Computed values

Formula	Space group	Method	Remark	ΔH_mix relative to NbZrO₄ (P4/mmm) and NbTiO₄ (P4/mmm) [meV/atom]
Nb2ZrTiO8	I4/mmm	MACE-MPA-0 (machine-learned potential)	doubtful: the cell and its end members may not have kept one structure	1.644